Simulation summary

* B on Si's site with added H near the interface of SiO2 on Si(001) (model 3), 7.7 Å into the Si from interface 1: HSE06 (remark: one site in one model; one charge is only metastable; the passivant doesn't stay bonded at the defect; its depth differs with its charge; this method missed its lab check) (-1/-2) charge transition level above the Si VBM 1.47 eV
* a Si vacancy near the interface of HfO2/SiO2 on Si(001), 4.4 Å into the Si from interface 1, the upper (001) face of Si against SiO2, at a site bonded to 4 Si: TASK (remark: one site in one model; a nearby site is lower; a lower state of another sort isn't counted; a broken-symmetry spin state; the same calculation in HSE06 missed its lab check) (0/-1) charge transition level above the Si VBM 0.49 eV